{"formula": "Si-O bond-cleavage reaction of Si(C(CH3)3)(OH)2-OSiH3 with HF in aqueous medium (cluster model of low-k film or silane monolayer)", "case": "plus 3 explicit H2O, etchant conc. 1 M, proceeding associatively", "xc": "ωB97M-V/C-PCM//B3LYP-D4", "remark": "this method missed its lab check; the change with temperature is unreliable", "log10 of the pseudo-first-order Eyring rate constant per bond in s⁻¹ at 80 °C and 1 mol/L etchant": -1.4}
{"formula": "hexagonal Ta5N6 (tantalum nitride)", "sg": "P6_3/mcm, No. 193", "case": "interstitial Ge (Ge_{i}) diffusion", "xc": "r²SCAN", "remark": "not checked against measurements; the ideal crystal is unstable in this method; a lower path may be missing; may be a little too low, as the path may rely on the cell's periodic images", "migration energy in the (001) plane [eV]": 3.05, "upper bound on the 3D migration barrier [eV]": 6.72, "dissolution energy of Ge at the rate-limiting saddle point (reference: bulk germanium) [eV]": 7.95}
{"formula": "cubic trichromium silicide (Cr3Si)", "sg": "Pm-3n, No. 223", "case": "Si randomly substituted for Cr, 6.2 per 100 lattice sites, i.e. 8% of the Cr sublattice, ferromagnetic initialization", "xc": "r2SCAN on PBEsol geometries", "remark": "this functional tends to overestimate metals' moments", "electronic density of states at the Fermi energy, N(E_F) [states/(eV atom)]": 0.67}
{"formula": "the reaction SiBrI3* → SiI3* + Br* on Mo/Si-terminated tetragonal MoSi2(110)", "xc": "r2SCAN+rVV10//rev-vdW-DF2", "remark": "the same calculation in rev-vdW-DF2 missed its lab check; the barrier may be too low, as DFT didn't follow the whole path", "activation energy from the adsorbed reactant [eV]": 0.40, "E_TS relative to the gas-phase reactant [eV]": -2.64}
{"formula": "IrF6 adsorbed on Si-terminated IrSi(011) (axes b < a < c) with 19.1 Ir per nm² adsorbed beforehand", "case": "1.57 nm² of surface per periodic cell", "xc": "RPBE//rev-vdW-DF2", "remark": "the same calculation in rev-vdW-DF2 missed its lab check on clean surfaces; it may split as it lands; it binds differently on the clean surface", "change in adsorption energy relative to the clean surface (positive = weaker binding) [eV]": 2.46}
{"formula": "a-InGaZnO4 terminated by OH at an areal density of 6.9 nm⁻²", "case": "band of the symmetric Si-Cl stretch of Cl bonded to Si (the 2nd highest in wavenumber of 3 such; one mode per cell) at the reacting site before the step O-Si(SiCl3)Cl2* + H2O → O-Si(SiCl3)Cl(OH)* + HCl (earlier: Si2Cl6 binds at O-H and loses Cl as HCl; SiCl3 = trichlorosilyl), cell covering 1.2 square nanometres", "xc": "r2SCAN+rVV10", "remark": "not checked against measurements; one small patch, and a learned potential made the glass", "integrated IR absorption intensity per cell, polarised along the surface normal [km/mol]": 18}
{"formula": "Si→Mn substitution at the coincident-site-lattice interface of C54 TiSi2(001) and Ru(0001)", "case": "0.79 nm² of interface per impurity atom, 1:3 surface cell coincidence, in-plane misorientation 29.9°, Ru slab strained by 2% and 1.4%, a axis shortest and c axis longest", "xc": "r²SCAN", "remark": "this method missed its lab check; an idealized interface, with no sites tried inside the Ru; the conductor would break within itself first", "solute-induced change in the work of separation per solute atom in the Rice-Wang model, solute on the TiSi2 side after fracture (negative = embrittling) [eV]": -0.92, "shift in the work of separation per unit interface area due to segregation, for cleavage leaving the solute on TiSi2 [J/m^2]": -0.19}
{"formula": "the gas-phase oxidative addition Pt(CH3)2(cod) + CH3CH2I → Pt(C2H5)(CH3)2(cod)I", "case": "cod: 1,5-cyclooctadiene", "xc": "ωB97X-D3(BJ)", "singlet TS entropy relative to isolated reactants (T = 298 K, p = 1 bar) [J/(mol K)]": -172.6, "ΔZPE‡ (singlet, relative to separated reactants) [kJ/mol]": 0.8}
{"formula": "single F atom on freestanding graphene with a pore formed by removing one C₆ ring and replacing the 6 edge atoms with O", "case": "at the penetration transition state", "xc": "r2SCAN+rVV10", "remark": "an electronic state is unsure", "frozen-sheet ν̃_harm of the highest guest mode [cm-1]": 179, "ω_harm of the guest (2nd highest mode, fixed sheet) [cm-1]": 153}
{"formula": "bare Ir(100) following fluorine adsorption, 6.8 × 10¹⁴ cm⁻² F added", "case": "reaction HF(g) → F(surface) + 1/2 H2(g), simulation cell with a 1.18 nm² cross-section parallel to the surface", "xc": "r2SCAN+rVV10", "remark": "this method missed its lab check", "integral reaction energy at this coverage, averaged from zero coverage [eV]": -0.18}
{"formula": "N vacancy plus H close to the interface between Al2O3 and the (0001) face of GaN", "case": "N-face GaN(000-1)/Al2O3, interface no. 2, 0.9 Å on the GaN side", "xc": "r²SCAN", "remark": "one site in one model; the passivant doesn't stay bonded at the defect; an unsure charge correction; the same calculation in HSE06 missed its lab check", "thermodynamic charge transition level ε(+4/+2) referenced to the GaN valence band maximum [eV]": 0.18, "thermodynamic charge transition level ε(+2/0) referenced to the GaN valence band maximum [eV]": 2.06}
{"formula": "reaction Ru(cymene)(tmm)* + O* → Ru(CH2C(CH)CH2)(cymene)* + OH* on Ru(0001) precovered with 5.0 O per nm²", "case": "1.59 nm² cell, cymene: p-cymene, tmm: trimethylenemethane", "xc": "optB88-vdW//rev-vdW-DF2", "remark": "the same calculation in rev-vdW-DF2 missed its lab check on clean surfaces' barriers", "energy barrier measured from the isolated adsorbed reactants [eV]": 0.96}
{"formula": "O-site N near the a-HfO2/a-InGaZn4O7 interface", "case": "site in the amorphous HfO2 film, 1.7 Å off interface 2, CN = 3 (Hf)", "xc": "TASK", "remark": "one site in one model; includes a wider rearrangement of the stack; not converged with the cell's size; its depth differs with its charge; the same calculation in HSE06 missed its lab check", "U_eff = E(q+1) + E(q−1) − 2E(q) at q = +3 [eV]": -1.69, "U_eff = E(q+1) + E(q−1) − 2E(q) at q = +2 [eV]": 0.29, "U_eff = E(q+1) + E(q−1) − 2E(q) at q = +1 [eV]": 0.47}
{"formula": "AlBr2Cl* → AlBrCl* + Br* over the clean Al-terminated D023-ZrAl3(110) surface", "xc": "optB88-vdW//rev-vdW-DF2", "remark": "this method puts whole depositions too far uphill", "reaction energy relative to isolated adsorbed species, without coadsorbate interactions [eV]": -0.07}
{"formula": "InAl3P4", "sg": "P-43m", "case": "interstitial Si, an ordered alloy", "xc": "DD-RSH-CAM", "remark": "a lower state may be missing; a charge may not be stable; this method missed its lab check", "(1-/2-) CTL above the VBM [eV]": 2.42, "(1-/2-) CTL below the CBM [eV]": 0.13}
{"formula": "In-Ga-Zn oxide (amorphous, 3:1:1 metal atomic ratio)", "case": "O atom (bonded to 3 In and 1 Ga; 3.99 Å from the defect) at an O vacancy holding one H (charge +1; as H on metal; the missing O was bonded to 2 In and 1 Ga; nearest metals Ga at 1.8 Å, In at 2.1 Å, In at 2.6 Å, In at 3.2 Å and In at 3.7 Å)", "xc": "r²SCAN", "remark": "not checked against measurements; a learned potential made the glass; without the cell's charged background, about 0.2 eV higher per unit of positive charge; with the core hole its sign may differ", "ΔE_B(O 1s, initial state) with respect to the pristine-film O average [eV]": 0.58, "initial-state ΔBE(O 1s) vs. the same atom without the defect [eV]": 0.07}
{"formula": "clean (001)-oriented slab of monoclinic WO3", "case": "ligand transfer O* + SO2Cl2 → O-SO2Cl* + Cl*, which hands Cl to a top W atom (originally bonded to 5 O), simulation cell with a 1.08 nm² cross-section parallel to the surface", "xc": "rev-vdW-DF2//r2SCAN+rVV10", "remark": "not checked against measurements", "E_a from the adsorbed state [eV]": 1.72, "apparent activation barrier relative to the separated reactants [eV]": 1.11, "barrier height for the reverse reaction [eV]": 1.89, "effective barrier, defined as the largest rise from any state to a later state [eV]": 1.72}
{"formula": "CH3CH2I* dissociation to C2H5* and I* on the Mo(110) surface at a Cp precoverage of 2.3 nm⁻²", "case": "1.75 nm² of surface per periodic cell", "xc": "RPBE//rev-vdW-DF2", "remark": "not checked against measurements", "reaction energy relative to isolated adsorbed species, without coadsorbate interactions [eV]": -1.42}
{"formula": "RuSi", "sg": "Pm-3m", "case": "in tension along [210], other stresses relaxed", "xc": "r²SCAN", "remark": "past the first instability in r2SCAN", "transverse strain ε_[001] under an applied tensile strain of 21.2% [%]": -2.3, "transverse strain ε_[001] under an applied tensile strain of 22.5% [%]": -3.0}
{"formula": "Mn_4 cluster supported on a MoTe2 monolayer", "case": "non-reacted adsorption configuration", "xc": "PBEsol", "remark": "the same calculation in r2SCAN+rVV10 missed its lab check; rests on an intact structure that is metastable against reacting with the surface", "energy of the non-flat (heaped or upright) geometry referenced to the flat-lying geometry [eV]": -0.38}
{"formula": "In-Zn-O in the amorphous phase (In:Zn at. ratio 1:3)", "case": "Zn atom (bonded to 5 O at 1.93 to 2.45 Å), quenched structure 7, no defects", "xc": "LAK on r2SCAN geometries", "remark": "such values missed their lab check; a learned potential made the glass", "⁶⁷Zn C_Q [MHz]": 30.0}
{"formula": "rutile TiO2", "sg": "P42/mnm", "case": "Pt on Ti's site, charge -2, atom: O with 2 Ti at 1.89 Å and 1 Pt at 2.05 Å, 2.1 Å from the defect", "xc": "PBEsol ΔSCF on r2SCAN geometries", "remark": "such values missed their lab check; the ground state's spin is unsure; less sure, as charge may have moved towards the hole", "O 1s XPS chemical shift relative to the defect-free host [eV]": 0.34}
{"formula": "the reaction HfF* → Hf* + F* on Hf/N-terminated HfN(100)", "xc": "optB88-vdW//rev-vdW-DF2", "remark": "the same calculation in rev-vdW-DF2 missed its lab check", "activation energy from the adsorbed reactant [eV]": 1.18}
{"formula": "4H-SiC", "sg": "P63mc", "case": "interstitial Ag, 4H polytype, charge +1, atom: C with 4 Si at 1.82 to 2.07 Å and 1 Ag at 2.11 Å, 2.1 Å from the defect", "xc": "HSE06 ΔSCF on r2SCAN geometries", "remark": "such values missed their lab check", "C 1s XPS chemical shift vs. the equivalent site in the defect-free crystal [eV]": 0.71, "C 1s BE shift referenced to the mean over C sites in the pristine host [eV]": 0.68}
{"formula": "α-In2Se3-type In2S3 bilayer with the fourfold sides facing outward, sliding AbBcA BaCcB → AbBcA CbAaC", "case": "biaxially strained by +2%, stacking written from the bottom layer up, anion sites capitalized", "xc": "optB86b-vdW", "remark": "not checked against measurements", "lattice constant set equal to that of the correspondingly strained monolayer [Å]": 3.960, "Δ(V_vac,top − V_vac,bottom) [mV]": -6.1, "switchable out-of-plane polarization P_2D (half the absolute change in dipole per area) [pC/m]": 0.027, "interlayer shear strength [MPa]": 425, "C11 component of the monolayer's 2D stiffness tensor [N/m]": 68.0, "C12 component of the monolayer's 2D stiffness tensor [N/m]": 26.6}
{"formula": "diffusion of the interstitial B along the (101) twin boundary in MnP-type NiSi", "xc": "PBEsol", "remark": "not checked against measurements", "point-defect segregation energy from bulk NiSi (negative if exothermic) [eV]": -2.13}
{"formula": "Ga-Zn-O in the amorphous phase (Ga:Zn at. ratio 5:1)", "case": "Ga atom (bonded to 5 O; 3.98 Å from the defect) at interstitial H (charge +1; as a hydroxyl; nearest metals Ga at 2.4 Å, Zn at 2.5 Å, Ga at 3.0 Å, Ga at 3.1 Å and Ga at 3.2 Å)", "xc": "r²SCAN", "remark": "not checked against measurements; a learned potential made the glass; without the cell's charged background, about 0.2 eV higher per unit of positive charge; with the core hole its sign may differ", "ΔE_B(Ga 1s, initial state) with respect to the pristine-film Ga average [eV]": 0.05, "initial-state ΔBE(Ga 1s) vs. the same atom without the defect [eV]": 0.05}
{"formula": "gas-phase dissociative electron attachment e⁻ + Hf(OMe)4(OMe2) → Hf(OMe)3(OMe2)⁻ (as loosely held pieces) + OCH3", "xc": "ωB97M-V//ωB97X-D3(BJ)", "remark": "not checked against measurements", "thermochemical threshold at 0 K [eV]": 5.01}
{"formula": "Ge substituting for Cu at the (101)[010] symmetric tilt grain boundary in θ-CuAl2", "case": "one solute atom per 0.92 nm²", "xc": "r²SCAN", "remark": "not checked against measurements; a lower structure of the clean boundary exists", "Δ(2γ_int) per solute atom in the Rice-Wang model, solute at its most stable site on either fracture surface (negative = embrittling) [eV]": -1.06, "Δ(2γ_int), solute at its most stable site on either fracture surface [J/m^2]": -0.18, "surface segregation energy from a substitutional site in bulk CuAl2, solute at its most stable site on either fracture surface (negative if bound) [eV]": -1.14}
{"formula": "hexagonal gallium mononitride", "case": "Cd_{Ga}–S_{N} pair, charge 0, atom: Cd with 3 N at 2.14 to 2.15 Å and 1 S at 2.42 Å, part of the defect", "xc": "r2SCAN ΔSCF", "remark": "such values missed their lab check, which had only other elements", "Cd 3d binding energy minus that of cadmium substituting for gallium in charge state -1 [eV]": 0.75, "initial-state Cd 3d binding-energy shift with respect to the Cd_Ga defect with charge -1 [eV]": 0.86, "core-hole screening contribution to the Cd 3d binding-energy shift with respect to substitutional Cd_Ga with charge -1 [eV]": -0.11}
{"formula": "In-Ga-Zn oxide (amorphous, 1:2:1 metal atomic ratio)", "case": "In atom (bonded to 6 O; to 5 O without the defect; 3.18 Å from the defect) at interstitial H (charge -1; as a hydroxyl; nearest metals In at 2.7 Å, In at 2.9 Å, Ga at 3.1 Å, Ga at 3.2 Å and In at 3.2 Å)", "xc": "r²SCAN", "remark": "not checked against measurements; a learned potential made the glass; metals trap two of the electrons, and in HSE06 such forms are almost never as stable as charge +1; includes a lasting rearrangement of the glass; without the cell's charged background, about 0.2 eV higher per unit of positive charge; with the core hole its sign may differ", "ΔE_B(In 1s, initial state) with respect to the pristine-film In average [eV]": -0.22, "initial-state ΔBE(In 1s) vs. the same atom without the defect [eV]": -0.05}
{"formula": "slab of Si0.5Ge0.5(100) with OH and H bonded to the Si and Ge atoms of each dimer, respectively, on alternating sides of the row", "case": "etch step (*Ge)2(*GeH)Si(OH) + HF(g) → (*Ge)(*GeH)SiF(OH) + *GeH (HF breaking the Si-Ge back bond), attack on the 2.38 Å bond of the Si with pre-reaction bonds to O (1.66 Å) and Ge (2.38, 2.39, 2.46 Å), in a cell of 1.22 nm²", "xc": "transition-state theory on HSE06-D3(BJ)//r2SCAN+rVV10 with a ωB97M-V cluster correction", "remark": "r2SCAN+rVV10 missed its lab check on barriers; one random arrangement of the alloy", "log10 of the elementary-step rate per free surface site in s⁻¹ from the gas at p = 1 Torr and T = 25 °C": -18.2, "log10 of the elementary-step rate per free surface site in s⁻¹ from the gas at p = 1 Torr and T = 250 °C": -9.3, "log10 of the elementary-step rate per free surface site in s⁻¹ from the gas at p = 1 Torr and T = 600 °C": -4.4, "log10 of the rate constant in s⁻¹ for reaction from the adsorbed state at 25 °C": -18.2, "log10 of the rate constant in s⁻¹ for reaction from the adsorbed state at 250 °C": -4.8, "log10 of the rate constant in s⁻¹ for reaction from the adsorbed state at 600 °C": 2.3}